crystal & symmetry & system & theory & remark & result \\
\hline
Cs2SiCl5Br & I4mm, No. 107 & - & LDA & - & hole mass (harmonic mean over directions) 1.524 m_e \\
MgCu2TiTe4 & I-4, No. 82 & - & LDA & doubtful & hole mass (harmonic mean over directions) 0.738 m_e \\
CsLi2Br3 & P-4m2, No. 115 & - & r2SCAN-L & doubtful & hole mass (harmonic mean over directions) 1.839 m_e \\
Sc2Al3BN6 & R3, No. 146 & +2% biaxial strain in the (0001) plane & PBEsol & doubtful & hole mass (harmonic mean over directions) 1.194 m_e \\
Zn3SnHg2S6 & P1 & - & r2SCAN+SOC & doubtful & hole mass (harmonic mean over directions) 1.551 m_e \\
C4H4N6S2 & C2/c & at 4 GPa & HSE06+D3(BJ) & doubtful & hole mass (harmonic mean over directions) 2.112 m_e \\
Hg2MgZnSe4 & Ama2, No. 40 & - & GLLB-SC & - & hole mass (harmonic mean over directions) 0.160 m_e \\
C6H2F4O2 & P21/c, No. 14 & +1% biaxial strain in the (010) plane & MS1 & doubtful & hole mass (harmonic mean over directions) 8.180 m_e \\
Bi2Ge3O9 & P63/m, No. 176 & -2.4% biaxial strain in the (11-20) plane & rev-vdW-DF2 & - & hole mass (harmonic mean over directions) 1.328 m_e; energy relative to the unstrained cell 7.286 meV/atom; mean in-plane stress, positive in tension -3.075 GPa \\
AsOF & Cc & at 2 GPa & rVV10 & doubtful: two programs disagree under rVV10 & hole mass (harmonic mean over directions) 1.504 m_e \\
Zr2NbVO8F2 & Cm, No. 8 & - & PBEsol & doubtful & hole mass (harmonic mean over directions) 6.265 m_e \\
BaSrAg2Sb2 & P-3m1 & - & r2SCAN & doubtful: the gap is so narrow that the bands may be inverted & hole mass (harmonic mean over directions) 0.092 m_e \\
Ca2SiS4 & P21/m, No. 11 & - & r2SCAN & - & hole mass (harmonic mean over directions) 0.787 m_e \\
C6H8Al2O4 & P-1, No. 2 & +1% uniaxial strain along [001] & rMS-RPBEl & doubtful & hole mass (harmonic mean over directions) 1.287 m_e \\
Ge4SF6 & R3, No. 146 & - & GLLB-SC & - & hole mass (harmonic mean over directions) 1.187 m_e \\
Pb3O4 & Pbam, No. 55 & at 6 GPa & LDA & - & hole mass (harmonic mean over directions) 0.346 m_e \\
hexagonal SrNiO3 & P63/mmc, No. 194 & +3% uniaxial strain along [1-100] & r2SCAN+rVV10 & doubtful & hole mass (harmonic mean over directions) 3.867 m_e \\
CsB3S5 & P1, No. 1 & +3% uniaxial strain along [100] & optB88-vdW & doubtful & hole mass (harmonic mean over directions) 2.189 m_e \\
Pb4Sn2STe5 & P3m1, No. 156 & - & r2SCAN & doubtful & hole mass (harmonic mean over directions) 0.180 m_e \\
C7H7NO2S4 & P21/c, No. 14 & at 3 GPa & MGGAC & doubtful & hole mass (harmonic mean over directions) 4.546 m_e \\
COS & R3m & at 1.5 GPa & rev-vdW-DF2 & - & hole mass (harmonic mean over directions) 3.010 m_e \\
RbTaCl6 & Cmme & at 2.5 GPa & rVV10 & - & hole mass (harmonic mean over directions) 2.509 m_e \\
CH4 & I-43m & at 1.5 GPa & TASK & doubtful & hole mass (harmonic mean over directions) 1.863 m_e \\
Pb2CdS2Se & Imm2, No. 44 & +2.25% shear strain between [001] and [100] & optB86b-vdW & - & hole mass (harmonic mean over directions) 0.238 m_e \\